compound; symmetry; system; functional; remark; result
TaWMo₂Se₈; Cm; uniaxially strained by +2.25% along [001], zero transverse strain; GFN1-xTB (tight binding); -; "density of states within about 0.4 eV of the Fermi energy 0.303 states/eV per atom; strain energy per atom 4.264 meV/atom; uniaxial normal stress (compression negative) 3.135 GPa"
GeZrO₄; Cmmm; -; r²SCAN; -; calculated lowest direct band-gap energy E_dir 1.945 eV
HfZrTi2Si4; Pm; +1% biaxial strain in the (001) plane; PBE; -; "longest center-to-vertex distance in the Hf coordination polyhedron 2.841 Å; lattice strain perpendicular to the (001) planes -0.831 %"
B2 CoAl; -; under 10 GPa; PET-MAD-S 1.6 (machine-learned potential); -; volume 10.6 A^3/atom
W₂VS₅Se; -; two-dimensional (2D) nanosheet; PBE; doubtful; workfunction 5.70 eV
InSbOF₅; C2/m; -; PBEsol; -; volume 15.8 A^3/atom
LuSbAs; C2; -; PBE; -; density of states within about 0.4 eV of the Fermi energy 0.275 states/eV per atom
PdNiGe₂; Pmn2₁; -; PBE; -; volume 15.5 A^3/atom
orthorhombic Ni₂Ge; -; -; PBE; doubtful: the average over energy may be far from the value at the Fermi level itself, and can even change the other way; density of states within about 0.4 eV of the Fermi energy 0.492 states/eV per atom
MgMnTi4O8; F-43m; -; PBE; -; net magnetization 0.18 μB/atom
GdYO₂; R3m; (0001)-plane biaxial strain: -2%; PBE; -; volume 18.6 A^3/atom
Fe₂CoNi; P3m1; -; revTPSS; -; calculated E_gap 0.00 eV
AuAlSe₂; Pmn2₁; +2.4% strain applied along the [100] axis; PBE+D3(BJ); -; "direction-averaged hole mass m_h (harmonic mean) 0.267 m0; strain energy per atom 2.963 meV/atom; uniaxial normal stress (compression negative) 1.705 GPa"
Cs₃NbO₈; I4̄2m; -; MACE-MPA-0 (machine-learned potential); -; "arithmetic mean of the Voigt and Reuss shear moduli 12.36 GPa; E_Hill 32.76 GPa; C11 58.54 GPa; C12 20.74 GPa; C13 17.93 GPa; C33 52.19 GPa"
In3GaAs2Sb2; R3m; -; PET-OMat-S (machine-learned potential); -; K_0 43 GPa
CoNi₃Si₈; Pmmm; (001)-plane biaxial strain: -1%; r²SCAN; -; volume 12.6 A^3/atom